Calculated properties

| Compound | Symmetry | Method | Remark | ΔH_f [eV atom⁻¹] |
|---|---|---|---|---|
| rhombohedral AlCsC2S6 | R-3 | WC | doubtful: it includes the strain energy of another functional's geometry | -0.33 |
| tetragonal CoKO2 | P4/nmm | r²SCAN+rVV10 | not the ground state | -1.46 |
| tetragonal Ga5HfY2 | I4mm | HSE06 | doubtful: it includes the strain energy of another functional's geometry | -0.58 |
| orthorhombic TiNaCsO3 | Cmcm | LDA | doubtful: it includes the strain energy of another functional's geometry | -2.74 |
| TiRhNi2 | I4/mmm | PBEsol | - | -0.48 |
| orthorhombic In2SbAsS6 | Pmn2_1 | r²SCAN | - | -0.50 |
| tetragonal AlGa4CuTe8 | P-42m | HSE06 | - | -0.44 |
| Ge2S3Te | Pm | rVV10 | - | -0.18 |